Calculated properties

* Nb₂PtW (#71): AM05 density of states N(E) averaged over approximately E_F ± 0.4 eV 1.002 states/eV per atom
* BGaNbTa (#8): PBEsol density of states N(E) averaged over approximately E_F ± 0.4 eV 0.343 states/eV per atom, G_Hill 108.7 GPa, VRH-averaged elastic modulus E 270.4 GPa, frequency of the highest optical mode at Γ in the computed cell 719.8 cm^-1, enthalpy of mixing ΔH_mix from the R3m end members Ta₂GaB and Nb₂GaB -1.559 meV/atom, polycrystalline Poisson's ratio ν (Hill average) 0.244
* AuEuMg₂ (#63): HSE06 density of states N(E) averaged over approximately E_F ± 0.4 eV 0.453 states/eV per atom, spin polarization ratio near the Fermi energy 6.46 %, maximum local spin moment 6.988 μB
* Mo₂W (#69): revTPSS density of states N(E) averaged over approximately E_F ± 0.4 eV 0.586 states/eV per atom
* Ge₂Te₃ (#162): rVV10 density of states N(E) averaged over approximately E_F ± 0.4 eV 0.515 states/eV per atom
* O₈Pt₃ (#148): PBEsol+SOC density of states N(E) averaged over approximately E_F ± 0.4 eV 0.622 states/eV per atom
* AlS₄W (#65): r²SCAN+SOC density of states N(E) averaged over approximately E_F ± 0.4 eV 0.507 states/eV per atom
* Ga₂NbNi₈Ti (#2): r²SCAN+rVV10 (remark: doubtful: the average over energy may be far from the value at the Fermi level itself, and can even change the other way) density of states N(E) averaged over approximately E_F ± 0.4 eV 0.641 states/eV per atom
* PS₂Zr₂ (#12): r²SCAN+D3(BJ) density of states N(E) averaged over approximately E_F ± 0.4 eV 0.324 states/eV per atom
* Al₃BaCu₆Sr₂ (#12): PBEsol (remark: doubtful: the k-mesh, or the interpolation on it, may be too coarse) density of states N(E) averaged over approximately E_F ± 0.4 eV 0.545 states/eV per atom
* Al₃RuW₂ (#194): PBEsol density of states N(E) averaged over approximately E_F ± 0.4 eV 0.483 states/eV per atom, G_Hill 123.6 GPa, VRH-averaged elastic modulus E 310.6 GPa, c11 362.8 GPa, c12 115.2 GPa, c13 137.5 GPa
* HfTa3Nb2C6 (P3m1): r2SCAN density of states N(E) averaged over approximately E_F ± 0.4 eV 0.298 states/eV per atom
* CaNi₄O₈ (#166), -1.5% uniaxial strain along [0001]: LDA density of states N(E) averaged over approximately E_F ± 0.4 eV 0.544 states/eV per atom, spin polarization ratio near the Fermi energy 25.69 %, maximum local spin moment 1.240 μB
* O₄VZr (#7): LDA density of states N(E) averaged over approximately E_F ± 0.4 eV 0.385 states/eV per atom, spin polarization ratio near the Fermi energy 93.06 %, maximum local spin moment 0.955 μB
* Ir₂SiSnSr₂ (#99): PBEsol density of states N(E) averaged over approximately E_F ± 0.4 eV 0.522 states/eV per atom, frequency of the highest optical mode at Γ in the computed cell 356.6 cm^-1
* AlCaLaSi (#38): HSE06 density of states N(E) averaged over approximately E_F ± 0.4 eV 0.415 states/eV per atom
* Cu₈NiRu₃ (#164), on the lattice of Co3NiCu8: WC density of states N(E) averaged over approximately E_F ± 0.4 eV 0.670 states/eV per atom
* Nb₃Ta₂W (#65): PBEsol density of states N(E) averaged over approximately E_F ± 0.4 eV 1.177 states/eV per atom, G_Hill 52.35 GPa, VRH-averaged elastic modulus E 145.0 GPa, frequency of the highest optical mode at Γ in the computed cell 225.0 cm^-1, enthalpy of mixing ΔH_mix from the Cmmm end members Nb₅W and Ta₅W -1.252 meV/atom, polycrystalline Poisson's ratio ν (Hill average) 0.385
* θ-Al₂Cu: SCAN+rVV10 density of states N(E) averaged over approximately E_F ± 0.4 eV 0.328 states/eV per atom
* PdPtNi2GeSi (P4mm): HSE06 density of states N(E) averaged over approximately E_F ± 0.4 eV 0.126 states/eV per atom, frequency of the highest optical mode at Γ in the computed cell 415.3 cm^-1, enthalpy of mixing ΔH_mix from the P4mm end members Pt₂Ni₂GeSi and Pd₂Ni₂GeSi -11.96 meV/atom
* Cr2MoSi (Ama2): HSE12s+SOC density of states N(E) averaged over approximately E_F ± 0.4 eV 0.444 states/eV per atom, enthalpy of mixing ΔH_mix from the Pm3̄n end members Mo₃Si and Cr₃Si 59.57 meV/atom
* Ag₃Ca₂Ge₄Mn (#21): LDA density of states N(E) averaged over approximately E_F ± 0.4 eV 0.377 states/eV per atom, spin polarization ratio near the Fermi energy -0.29 %, maximum local spin moment 3.766 μB
* Al₉CaY₂ (#166): WC density of states N(E) averaged over approximately E_F ± 0.4 eV 0.476 states/eV per atom
* Ge₄HfV₄W₂Zr (#107): HSE06 density of states N(E) averaged over approximately E_F ± 0.4 eV 0.381 states/eV per atom
* BCaMg₂N₃ (#194), -0.5% biaxial strain in the (0001) plane: optB88-vdW density of states N(E) averaged over approximately E_F ± 0.4 eV 0.206 states/eV per atom, strain energy per atom 0.394 meV/atom, mean in-plane stress σ_∥ (positive = tensile) -0.899 GPa
* Cr₂Ni₃P₃Pd (#38): HSE06 density of states N(E) averaged over approximately E_F ± 0.4 eV 0.245 states/eV per atom, spin polarization ratio near the Fermi energy -32.12 %, maximum local spin moment 3.202 μB, enthalpy of mixing ΔH_mix from the P6̄2m end members PdNiP and CrNiP 18.70 meV/atom
* LaMg₂Pt₄Sc₂Y (#21): AM05 density of states N(E) averaged over approximately E_F ± 0.4 eV 0.717 states/eV per atom
* ordered VMo₀.₇₅W₀.₂₅ (#69): r2SCAN density of states N(E) averaged over approximately E_F ± 0.4 eV 0.907 states/eV per atom, frequency of the highest optical mode at Γ in the computed cell 307.3 cm^-1, enthalpy of mixing ΔH_mix from the Cmmm end members VMo and VW 1.266 meV/atom
* ordered AlSb₀.₂₅As₀.₇₅ (#221): HSE06 density of states N(E) averaged over approximately E_F ± 0.4 eV 0.345 states/eV per atom, frequency of the highest optical mode at Γ in the computed cell 301.9 cm^-1
* N₂NiPb₂ (#69): PBEsol (remark: doubtful: it relaxed to a cell whose proportions differ from the given one's by over 8%) density of states N(E) averaged over approximately E_F ± 0.4 eV 0.712 states/eV per atom, frequency of the highest optical mode at Γ in the computed cell 658.9 cm^-1, maximum local spin moment 0.156 μB
* Al₂Ir₆Zn₃Zr (#71), +0.75% biaxial strain in the (100) plane: r2SCAN density of states N(E) averaged over approximately E_F ± 0.4 eV 0.221 states/eV per atom, strain energy per atom 2.062 meV/atom, mean in-plane stress σ_∥ (positive = tensile) 3.015 GPa
* CN₅Ta₅V (#156): PBEsol density of states N(E) averaged over approximately E_F ± 0.4 eV 0.294 states/eV per atom, G_Hill 235.8 GPa, VRH-averaged elastic modulus E 576.1 GPa, c11 632.9 GPa, c12 211.4 GPa, c13 143.4 GPa